DFT results

* Ga2In2Ba3 (C2/m, monoclinic): r²SCAN color coordinate L* 73, color coordinate a* 2, b* -2, chroma C* 3
* SnRuHf (Pnma, orthorhombic): r²SCAN color coordinate L* 76, color coordinate a* 1, b* 3, chroma C* 3
* Rh9W2Mg (P4/mmm, tetragonal): r²SCAN color coordinate L* 85, color coordinate a* -1, b* -4, chroma C* 4
* AlAu4AgSc2 (R-3m, rhombohedral): r²SCAN color coordinate L* 79, color coordinate a* 7, b* 17, chroma C* 19
* TaRh2Cu (P4/mmm): r²SCAN color coordinate L* 81, color coordinate a* 0.00, b* -3, chroma C* 3
* Ti2CBi (Pmmn, orthorhombic): r2SCAN+rVV10 color coordinate L* 75, color coordinate a* -2, b* 0.00, chroma C* 2
* AlYGe (P-6m2, hexagonal): r²SCAN color coordinate L* 81, color coordinate a* 1, b* 10, chroma C* 10
* GaMo5Ta6 (Immm, orthorhombic): r²SCAN color coordinate L* 80, color coordinate a* 1, b* 3, chroma C* 3
* Cu3MnO6 (Cmmm): r2SCAN+U color coordinate L* 68, color coordinate a* 0.00, b* -3, chroma C* 3
* YSc2AlN (P4/mmm): r²SCAN color coordinate L* 78, color coordinate a* 1, b* 1, chroma C* 1
* Al7Cu (Fm-3m, cubic): r²SCAN color coordinate L* 93, color coordinate a* 0.00, b* -1, chroma C* 1
* RhLaBa2 (R3m, rhombohedral): r²SCAN color coordinate L* 72, color coordinate a* 3, b* 0.00, chroma C* 3
* Pt6InBi (P4/mmm): r²SCAN color coordinate L* 82, color coordinate a* 1, b* -2, chroma C* 2
* GaMgCa3 (Cmcm, orthorhombic): r²SCAN color coordinate L* 80, color coordinate a* 2, b* 5, chroma C* 6
* Er3Cu4Sn4 (Immm): r²SCAN color coordinate L* 75, color coordinate a* -1, b* -2, chroma C* 3
* Sn2LaTe4 (Cmcm, orthorhombic): r2SCAN+rVV10 color coordinate L* 75, color coordinate a* 1, b* 1, chroma C* 1
* Pd2Mg5Sr (Immm, orthorhombic): r²SCAN color coordinate L* 91, color coordinate a* -2, b* 8, chroma C* 8
* Au3Pd4Mg2 (C2/m, monoclinic): r²SCAN color coordinate L* 80, color coordinate a* 1, b* 4, chroma C* 4
* Al2AuLa (Cmcm, orthorhombic): r²SCAN color coordinate L* 82, color coordinate a* -3, b* 1, chroma C* 3
* CrTeSe (P3m1): r2SCAN+rVV10 color coordinate L* 67, color coordinate a* -6, b* -8, chroma C* 10
* awaruite (Ni3Fe): r²SCAN color coordinate L* 86, color coordinate a* 2, b* 2, chroma C* 2
* Zr2Y (Cmcm, orthorhombic): r²SCAN color coordinate L* 82, color coordinate a* 0.00, b* 1, chroma C* 1
* Ti3Al (I4/mmm): r²SCAN color coordinate L* 80, color coordinate a* 0.00, b* 2, chroma C* 2
* NiIrSi2 (Pmc21): r²SCAN color coordinate L* 73, color coordinate a* 2, b* 0.00, chroma C* 2
* Al2Ni6Er3 (Im-3m, cubic): r²SCAN color coordinate L* 85, color coordinate a* -2, b* 11, chroma C* 11
* Au2CuLi (P4/mmm, tetragonal): r²SCAN color coordinate L* 85, color coordinate a* 9, b* 8, chroma C* 12
* NiNb5 (Cmmm, orthorhombic): r²SCAN color coordinate L* 87, color coordinate a* 0.00, b* 5, chroma C* 5
* HgAg2Rb3Cl9 (P-3m1, trigonal): r2SCAN+rVV10 color coordinate L* 18, color coordinate a* 9, b* -8, chroma C* 12
* Rh3YH6 (R32, rhombohedral): r²SCAN color coordinate L* 75, color coordinate a* -9, b* 22, chroma C* 24
* Ga3RhSc2 (P63/mmc, hexagonal): r²SCAN color coordinate L* 77, color coordinate a* 0.00, b* 8, chroma C* 8
* Lu5Si3C (P63/mcm, hexagonal): r²SCAN color coordinate L* 73, color coordinate a* -4, b* -3, chroma C* 5
* Ga4Pt3RhBa2 (P-4m2, tetragonal): r²SCAN color coordinate L* 80, color coordinate a* 2, b* 7, chroma C* 8